Within WC, a (100)-oriented surface of Ti8Si in I4/mmm (12.9 Å film) is found to have a work function Φ of 2.89 eV.
Within DFT (r2SCAN), a neutral In interstitial in In2Sb2SeTe5 in Cm (30-atom cell) is found to have a DOS within ~0.4 eV of E_F of 0.290 states/eV per atom.
BaSr3Sn2O8 in Amm2 was studied in hybrid DFT (HSE06), where its average distance between Sr and its 9 nearest neighbours equals 2.781 Å.
CaScSe2 in P4/nmm was studied in rVV10, where its DOS within ~0.4 eV of E_F equals 0.425 states/eV per atom.